First-principles data

Task: estimate the r2SCAN result for a neutral Ti vacancy (V_Ti) in yttrium titanium nitride Y5TiN6 (space group C2/m) (Ti-rich conditions).
Answer: E_f (unrelaxed) 9.19 eV and variation of the total magnetic moment 0.0 μB

Task: estimate the r2SCAN result for a neutral O vacancy (V_O) in Bi6O8S (space group R-3) (18f site at (0.05, 0.64, 0.8), O-rich conditions).
Answer: E_f (unrelaxed) 3.62 eV and variation of the total magnetic moment 0.0 μB

Q: What does r2SCAN give for a neutral vanadium vacancy (Vac_V) in intermetallic V4Al23 (space group P6_3/mmc) (2a position, fractional coordinates 0, 0, 0, vanadium-rich environment)?
A: The E_f (unrelaxed) is 2.36 eV and the variation of the total magnetic moment is 0.0 μB.

Task: estimate the r2SCAN result for a neutral O vacancy (V_O) in α-BaSn(PO4)2 (Wyckoff position 4i (0.24, 0, 0.56), O-rich limit).
Answer: E_f (unrelaxed) 4.96 eV and variation of the total magnetic moment 0.0 μB